First-principles data

[HISS] orthorhombic Ba₃Al₄ in Immm, (100)-oriented surface, 11.4 Å slab: WF = 2.68 eV